DFT results

Y4Zr3O12 (P-1) by r²SCAN → E$_{f}$ -3.85 eV atom⁻¹
TiFeCoGe (#216) by r²SCAN → V/N 12.2 Å³ per atom
Zn$_{4}$MnTe$_{4}$Se (#82) by the RPA on the spins' coupling (on r2SCAN+U's orbitals) (remark: too small to rank the orders) → FM stabilisation energy in the random-phase approximation (RPA) -1 meV per magnetic atom
akimotoite (MgSiO3) (R-3) by HSE → calculated minimum direct energy gap 8.25 eV [experiment: MgSiO3 (enstatite, Pbca): band gap 8.8 eV (300 K, normal-incidence specular reflectance)]